{"formula": "amorphous WO3 with 4.1 OH per nm² (a model of tungsten's native oxide), carrying the product of Mo(PhEt)2 → Mo(PhEt)* + PhEt", "case": "reaction Mo(PhEt)* + H2 → MoH(PhEt·H)*, 1.46 nm² cell", "xc": "HSE06-D3(BJ)//r2SCAN+rVV10", "remark": "not checked against measurements; a higher saddle may lie on the way; a lower path may exist; one patch of a glass that a learned potential made; the precursor's own reaction is doubtful", "energy barrier with respect to the adsorbed state [eV]": 0.78, "ETS relative to the separated reactants [eV]": 0.65}
{"formula": "clean TiN(100)", "case": "reaction C4H3S* + H2 → thiophene + H* at a full inhibitor layer of thiophene (bound by thiophene → C4H3S* + ½ H2; 3.9 per nm²), supercell area of 1.78 nm²", "xc": "rev-vdW-DF2//r2SCAN+rVV10", "remark": "r2SCAN+rVV10 missed its lab check on layers' densities and losses", "energy barrier with respect to the adsorbed state [eV]": 0.63, "ETS relative to the separated reactants [eV]": 0.43, "ΔE_rxn (separated reactants → adsorbed products) [eV]": -0.16}
{"formula": "amorphous HfO2 with 6.7 OH/nm²", "case": "reaction O-H* + Mo(PhEt)2 → O-Mo(PhEt)(PhEt·H)* (Mo(PhEt)2 = bis(ethylbenzene)molybdenum), supercell area of 1.19 nm²", "xc": "optB88-vdW//r2SCAN+rVV10", "remark": "r2SCAN+rVV10 missed its lab check on barriers; a lower path may exist; crowded by its periodic images; one patch of a glass that a learned potential made", "energy barrier with respect to the adsorbed state [eV]": 1.51, "ETS relative to the separated reactants [eV]": -0.01}
{"formula": "methylated amorphous SiO2 (a model of SiOCH), with 2.8 Si-CH3 and 1.4 OH per nm²", "case": "reaction [C2H3O2]* + Ru(acac)2(CO)2 → [C2H3O2]Ru(acac)2(CO)* + CO (Ru(acac)2(CO)2 = bis(acetylacetonato)dicarbonylruthenium) at a full inhibitor layer of acetic acid (bound by AcOH + OH* → C2H3O2* + H2O; 0.7 per nm²), 1.45 nm² cell", "xc": "HSE06-D3(BJ)//r2SCAN+rVV10", "remark": "not checked against measurements; crowded by its periodic images; one patch of a glass that a learned potential made; the slab may have a lower form", "energy barrier with respect to the adsorbed state [eV]": 2.82}